First-principles data

1. aluminum antimonide in P6_3/mmc: r²SCAN-L heat of formation 0.02 eV atom⁻¹; vs experiment: AlSb (zincblende, F-43m): formation enthalpy -50.2 kJ/mol (300 K)